Q: What does HSE06 (relaxed in HSE06) give for the N_O defect in amorphous InGaZnO4 with a low mass density of 5.53 g cm⁻³ (remark: a learned potential made the glass; not checked against measurements, and a related check on crystals missed; the sites that gave a value needn't be typical)?
A: The O vacancy filling energy standard deviation across sites (½N2 as the source, initial charge 0, final charge -1, Fermi energy at the CBM) is 0.62 eV and the O vacancy filling energy standard deviation across sites (½N2 as the source, initial charge +2, final charge -1, Fermi energy at the CBM) is 0.82 eV.

Task: estimate the r²SCAN+rVV10 result for a polar o-phase (Pca21) Hf0.5Zr0.5O2 (101) film with 8 layers of metal ions and vacuum on both sides (polar axis along c, alternating Hf and Zr planes, 4 H2O adsorbed per 37 Å² surface cell on each side) (remark: not checked against measurements; it may have no barrier to the lower form; only metastable).
Answer: mean QTAIM charge of the cations in cation plane 7 from the surface at the positive end of the polarization 2.68 e and mean QTAIM charge of the cations in cation plane 8 from the surface at the positive end of the polarization 2.70 e